Within PET-OMAD-S (machine-learned potential), orthorhombic MgAl$_{2}$Te$_{4}$ [Ama2, No. 40] is found to have a volume of 31.7 Å³ per atom. Within HSE06, BaSiO3 [R-3m] is found to have a volume of 11.7 Å³ per atom. monoclinic Ca$_{4}$Ir$_{4}$RuAu$_{3}$ [P2/m, No. 10] was studied in r2SCAN, where its volume equals 18.8 Å³ per atom. orthorhombic Zn$_{3}$Cd$_{2}$S$_{3}$Se$_{2}$ [Immm, No. 71] was studied in PBEsol, where its volume equals 18.3 Å³ per atom. Sr12Si3GeO4 [Pm] was studied in PBEsol, where its volume equals 25.1 Å³ per atom. Within SOGGA, Sr3Au2Sn3Pb [Cm] is found to have a volume of 28.0 Å³ per atom. Within PET-OMat-S (machine-learned potential), tetragonal NiAu$_{2}$Zn$_{3}$ [P4/mmm, No. 123] is found to have a volume of 14.8 Å³ per atom. In2SnSiO6 [P31m] was studied in HSE06, where its volume equals 15.4 Å³ per atom. tetragonal Sc$_{5}$Zn$_{4}$Al [P4/mmm, No. 123] was studied in r2SCAN+rVV10, where its volume equals 18.4 Å³ per atom. rhombohedral BaSr$_{2}$CaZr$_{2}$Ti$_{2}$O$_{12}$ [R3m, No. 160] was studied in SevenNet-l3i5 (machine-learned potential), where its volume equals 13.8 Å³ per atom. Cs3K2LiBi2 [R-3m] was studied in HSE06, where its volume equals 44.6 Å³ per atom. triclinic Fe$_{2}$Pd$_{2}$Ni$_{3}$Pt$_{3}$ [P1, No. 1] was studied in EAM (force field), where its volume equals 12.8 Å³ per atom. Ta3V2Re6Si [Cmmm] was studied in PBEsol, where its volume equals 14.8 Å³ per atom. Within PBEsol, tetragonal MgIrSn [P4/nmm, No. 129] is found to have a volume of 19.2 Å³ per atom. Within HSE06, monoclinic Pt$_{5}$Ni [Pm, No. 6] (remark: doubtful) is found to have a volume of 15.0 Å³ per atom. Within r2SCAN, NbPb2 [Fddd] is found to have a volume of 24.3 Å³ per atom. hexagonal Zr$_{3}$IrNi$_{2}$Zn$_{3}$ [P$\bar{6}$2m, No. 189] was studied in PBEsol, where its volume equals 15.5 Å³ per atom. cubic TiMnFeAl [F$\bar{4}$3m, No. 216] was studied in PBEsol, where its volume equals 12.3 Å³ per atom. Within PET-OMAD-S (machine-learned potential), rhombohedral BaSrCd$_{3}$Hg [R3m, No. 160] is found to have a volume of 27.6 Å³ per atom. Within SevenNet-l3i5 (machine-learned potential), monoclinic Zr$_{2}$Ti$_{2}$C$_{3}$ [C2/m, No. 12] is found to have a volume of 13.5 Å³ per atom. orthorhombic MnCo$_{5}$Ni$_{4}$ [Pmmm, No. 47] was studied in SevenNet-0 (machine-learned potential), where its volume equals 10.7 Å³ per atom. Within r2SCAN, trigonal Cs$_{2}$AgCoCl$_{6}$ [P$\bar{3}$m1, No. 164] is found to have a volume of 28.7 Å³ per atom. Within r2SCAN+rVV10, Cu2O3 [Fdd2] is found to have a volume of 9.6 Å³ per atom. orthorhombic Ti$_{2}$NbRh$_{2}$Cu$_{2}$Al [Pmm2, No. 25] was studied in PBEsol, where its volume equals 14.3 Å³ per atom.